Simulation summary

Rh2Cu5NiPd4 (space group I4mm, #107) was studied in DFT (PBEsol), where its D_calc equals 10.89 g/cm3, its avg. NN distance rNN equals 2.588 angstrom, its lattice parameter a equals 3.786 angstrom, its unit-cell edge length c equals 21.45 angstrom, its mean nearest-neighbour (NN) distance of nickel for a coordination number of 12 equals 2.615 angstrom and its mean nearest-neighbour (NN) distance of copper for a coordination number of 12 equals 2.631 angstrom.

Sn6B3O9Br2Cl (space group R3, #146) was studied in hybrid DFT (HSE06), where its D_calc equals 4.431 g/cm3, its avg. NN distance rNN equals 1.893 angstrom, its lattice parameter a equals 8.436 angstrom, its unit-cell edge length c equals 19.77 angstrom, its mean nearest-neighbour (NN) distance of bromine for a coordination number of 14 equals 3.464 angstrom and its mean nearest-neighbour (NN) distance of chlorine for a coordination number of 14 equals 3.455 angstrom.

Within HSE06+D3, Bi4TeS5 (space group Pmn21) is found to have a D_calc of 6.948 g/cm3, an avg. NN distance rNN of 2.674 angstrom, a lattice parameter a of 4.035 angstrom, a lattice parameter b of 11.76 angstrom, a unit-cell edge length c of 11.32 angstrom and a mean nearest-neighbour (NN) distance of sulfur for a coordination number of 3 of 2.770 angstrom.

SrCaTi2O6 (space group I-42m, #121) was studied in hybrid DFT (HSE06), where its D_calc equals 4.614 g/cm3, its avg. NN distance rNN equals 2.063 angstrom, its lattice parameter a equals 5.429 angstrom, its unit-cell edge length c equals 7.800 angstrom, its mean nearest-neighbour (NN) distance of calcium for a coordination number of 8 equals 2.591 angstrom and its mean nearest-neighbour (NN) distance of strontium for a coordination number of 8 equals 2.644 angstrom.